Compound, Symmetry, Case, Method, Remark, Result
single Sc adatom on a free-standing pristine 1T-HfS2 monolayer, -, -, r2SCAN+rVV10, this method missed its lab check; may not be converged, "binding energy (at its deepest site, against the free atom, positive if bound) 4.25 eV; energy relative to the free atom (at the transition state for passing through) -0.89 eV; energy relative to bulk Sc (at its deepest site) -0.06 eV; energy relative to bulk Sc (at the transition state for passing through) 3.31 eV"
tetragonal germanium(IV) oxide, -, "Os substituting for Ge, total magnetic moment 3 μB for q = +1 and 2 μB for q = 0", DD-r2SCAN + one-dimensional multiphonon theory with HSE06 coupling, "the spin is unsure; other routes probably dominate; such values missed their lab check badly, and real capture can be far faster", direct multiphonon capture cross-section at 300 K (electron capture at charge +1) 9.4e-24 cm²
non-crystalline Ga-Zn oxide of metal composition Ga:Zn = 5:1, -, "Ga atom (bonded to 4 O; 2.75 Å from the defect) (the lower in coupling of 2 such) at interstitial H (charge -1; as a hydroxyl; nearest metals Zn at 2.2 Å, Ga at 2.6 Å, Ga at 2.7 Å, Ga at 2.8 Å and Ga at 2.9 Å)", DFT-r2SCAN, such values missed their lab check; a learned potential made the glass; metals trap two of the electrons; includes a lasting rearrangement of the glass, quadrupole coupling C_Q of ⁷¹Ga -17.7 MHz; field-gradient asymmetry η 0.72
2H-MoS2, P63/mmc, "Re on Mo's site next to Se on S's site, 2H polytype, at the measured lattice, charge +1, atom: Mo with 5 S at 2.40 Å and 1 Se at 2.52 Å, 2.5 Å from the defect", DFT-r2SCAN, -, Bader charge of Mo (ground state) 1.22 e; change in the Bader charge of Mo (from the perfect crystal) -0.02 e
reaction SiH2Cl2* → SiH2Cl* + Cl* on Ni/Si-terminated NiSi(111) precovered with 1.9 (EtCp) per nm², -, cell cross-section 1.54 nm^2, r2SCAN+rVV10//rev-vdW-DF2, "the same calculation in rev-vdW-DF2 missed its lab check on clean surfaces' barriers; only an estimate, as no saddle converged; the clean surface's cell may differ in width; the clean surface's value is doubtful; it binds differently on the clean surface; the top lies below the separated reactants or products", "energy of the transition state less that on the clean surface, both relative to the gas -0.37 eV"
m-zirconium(IV) oxide, -, "La substituting for Zr next to an O-site vacancy, O site (3 × Zr, 2.05–2.16 Å), q = +1", DFT-r2SCAN, such values missed their lab check, "initial-state O 1s binding-energy shift from the perfect crystal (one atom 3.1 Å from the defect's centre) 0.71 eV; initial-state O 1s binding-energy shift from the perfect crystal (one atom 3.2 Å from the defect's centre) -0.13 eV; initial-state O 1s binding-energy shift from the perfect crystal (one atom 3.3 Å from the defect's centre, the lower in value of 2 sorts there) -0.06 eV; initial-state O 1s binding-energy shift from the perfect crystal (one atom 3.3 Å from the defect's centre, the higher in value of 2 sorts there) 0.22 eV; initial-state O 1s binding-energy shift from the perfect crystal (one atom 4.0 Å from the defect's centre) 0.23 eV; initial-state O 1s binding-energy shift from the perfect crystal (one atom 4.6 Å from the defect's centre) 0.43 eV"
the gas-phase reaction CH2CCHNH2 → CHCCHNH + H2, -, -, r2SCAN-D4//PBE0-D3(BJ), not checked against measurements, reaction enthalpy at 298 K 136.9 kJ/mol
"Ge-Si bond oxidation by H2O2 + F⁻ (aqueous, SiGe cluster model Ge(SiH3)2(OH)-SiH3)", -, "3 additional explicit water molecules, 1 M preassociated etchant, stepwise oxidation", ωB97M-V/C-PCM//B3LYP-D4, this method missed its lab check; ωB97M-V's barriers for Ge and SiGe are far above those from measured etch rates, "Gibbs energy barrier at 25 °C (largest rise from the reactants or any minimum reached first) 58.2 kJ/mol; log10 of the Eyring rate per bond in s⁻¹ (25 °C, 1 mol/L of preassociated etchant) 2.6"
monoclinic HfO2, P21/c, "interstitial H next to interstitial O, net spin 1 μB at charge 0 and 0 μB at charge -1", DFT-r2SCAN, one charge is never the lowest (negative U); from an extrapolated curve; such values missed their lab check, "relaxation energy (charge 0, from the geometry of charge -1) 1.18 eV; Huang Rhys factor (charge 0, from the geometry of charge -1) 36"
amorphous Ga-Zn oxide (Ga:Zn = 1:2), -, "Ga atom (bonded to 4 O; 2.66 Å from the defect) at interstitial H (charge -1; as a hydroxyl; nearest metals Ga at 2.5 Å, Zn at 2.6 Å, Ga at 2.7 Å, Zn at 2.7 Å and Zn at 2.7 Å)", DFT-r2SCAN, "such values missed their lab check; a learned potential made the glass; metals trap two of the electrons, and in HSE06 such forms are almost never as stable as charge +1; the sign means little, as η is near 1", quadrupole coupling C_Q of ⁷¹Ga 13.3 MHz; field-gradient asymmetry η 0.95
amorphous In-Ga-Zn-O (In:Ga:Zn = 3:2:1), -, "O atom (bonded to 3 In and 1 Ga; 2.82 Å from the defect) at an O vacancy (charge +2; the missing O was bonded to 4 In; nearest metals In at 2.3 Å, In at 2.4 Å, In at 2.6 Å, In at 2.7 Å and Ga at 3.3 Å)", DFT-r2SCAN, such values missed their lab check; a learned potential made the glass; the structure isn't a minimum in HSE06, quadrupole coupling C_Q of ¹⁷O 2.06 MHz; field-gradient asymmetry η 0.49
HF attack on the Si-Si bond of SiH2(NH2)-SiH3 in water (cluster model of silicon-rich silicon nitride), -, "1 M etchant, 3 more waters treated explicitly, associative channel", B3LYP-D4/C-PCM, "this method missed its lab check; probably overstates the barrier, as another protonated group would leave first", Gibbs energy rise at 25 °C (between the two points that set ωB97M-V's barrier) 103.4 kJ/mol
GaN (gallium mononitride), -, "In substituting for Ga next to Li substituting for Ga, charge -2, atom: In with 4 N at 2.06 to 2.14 Å, part of the defect", r2SCAN ΔSCF, "such values missed their lab check, which had only other elements", core-level In 3d binding-energy shift (relative to In on Ga's site at charge 0) -0.93 eV; initial-state part of the In 3d shift (relative to In on Ga's site at charge 0) -0.93 eV; final-state (screening) part of the In 3d shift (relative to In on Ga's site at charge 0) 0.00 eV
trigonal Nb2N (niobium subnitride), "P-31m, #162", Li(i) migration, DFT-r2SCAN, -, Bader charge of Li (in the lowest state) 0.74 e; magnetic moment of Li (in the lowest state) 0 μB; relaxation volume (in the lowest state) 6.2 Å³; shortest Li-N distance (in the lowest state) 2.24 Å; shortest Li-Nb distance (in the lowest state) 2.25 Å
Sc(acac)3 adsorbed on Al/Sc-terminated Al3Sc(111) precovered with 10.3 Sc per nm², -, "2.03 nm² cell, acac: acetylacetonate", optB88-vdW//rev-vdW-DF2, the same calculation in rev-vdW-DF2 missed its lab check on clean surfaces; the surface itself rearranges; it may split as it lands; it binds differently on the clean surface, change in adsorption energy from the clean surface (positive if weaker) -8.84 eV
O2 adsorbed on Al-terminated Ni2Al3(10-11), -, -, detailed balance with unit sticking on RPBE//rev-vdW-DF2, "the same calculation in rev-vdW-DF2 missed its lab check on binding energies; some starts fell apart, so it may be short-lived", log10 of the desorption rate constant in s⁻¹ (200 °C) -18.1; log10 of the desorption rate constant in s⁻¹ (300 °C) -12.1; log10 of the desorption rate constant in s⁻¹ (400 °C) -7.9
the reaction SiHCl3* → SiHCl2* + Cl* on Si-terminated tetragonal MoSi2(112) precovered with 19.4 Mo per nm², -, 1.24 nm² cell, rev-vdW-DF2, this method missed its lab check on clean surfaces' barriers; an adsorbed state may be short-lived; it may split as it lands; no saddle was found on the path; further bonds break past the saddle, energy of the proposed path's top above the adsorbed reactant 0.27 eV
amorphous Ta2O5 with a surface OH density of 4.7 nm⁻², -, "O atom (bonded to H and C, and to Ta of the surface) of intact adsorbed EtOH, surface coverage 0.79 nm⁻²", HSE06 ΔSCF on r2SCAN+rVV10 geometries, "not checked against measurements; one small patch, and a learned potential made the glass; the surface is metastable, as it has a lower form", core-level O 1s binding-energy shift (relative to O bonded to H and C in gaseous EtOH) -0.29 eV
wurtzite AlN, P63mc, "B on Al's site next to C on N's site, charge +2, spin 1/2, about Cs symmetry, nucleus: C with 1 N at 1.53 Å, 1 B at 1.54 Å and 2 Al at 2.33 Å, part of the defect and with the most spin", PBEsol on HSE06 geometries, -, isotropic ¹³C hyperfine coupling a 52.7 MHz; axial ¹³C hyperfine coupling b (A∥ = a + 2b) 53.4 MHz; net spin on the atom (in its Voronoi cell) 0.568 electrons
a single Bi adatom at a close-packed step of Ni(100), -, -, transition-state theory on r2SCAN+rVV10 with RPBE's prefactor, "this method missed its lab check on barriers; the prefactor is assumed, and may be tenfold off", rate per path of descending the step by exchange (25 °C) 2.4e-05 s⁻¹; rate per path of descending the step by exchange (100 °C) 0.057 s⁻¹; rate per path of descending the step by exchange (250 °C) 410 s⁻¹; rate per path of descending the step by exchange (400 °C) 56000 s⁻¹
bare Pt(111), -, "ordered monolayer of the thiol C11H24OS (R-SH → RS* + ½ H2, R = 11-hydroxyundecyl), 5 molecules per nm², 1 per cell", rev-vdW-DF2, -, number of gauche bonds in the tails 0 per cell; mean number of bonds to the surface 2 per molecule; mean bond length from the molecule's S to the surface's Pt 2.33 Å
diamond-cubic Ge, Fd-3m, "Al on Ge's site next to N on Ge's site, at the measured lattice, charge 0, C3v symmetry", RPBE, -, "bond length N-Al (at the defect, 64-site cell, one k-point) 2.000 Å"
β-Si3N4(0001) with 6.0 NH2 and 6.0 NH per nm², -, "band of the symmetric N-H stretch of weakly hydrogen-bonded NH2 bonded to Hf and Si (the higher in wavenumber of 2 such; one mode per cell) at the reacting site before the step N-HfCl(NH2)2* + NH3 → N-Hf(NH2)3* + HCl (earlier: HfCl4 binds at N-H and loses Cl as HCl, then NH3 replaces the grafted group's Cl with NH2, releasing HCl (twice)), 1.5 nm² cell", DFT-PBEsol, not checked against measurements, "infrared intensity (per cell, field normal to the surface) 0.7 km/mol"
LaCl3(10-10), -, "reaction La(THF)* + THF(g) → La(THF)2* at a top La atom (originally bonded to 8 Cl), 1.96 nm² cell", r2SCAN+rVV10, not checked against measurements; a state may be metastable, reaction energy of the ligand's uptake -0.54 eV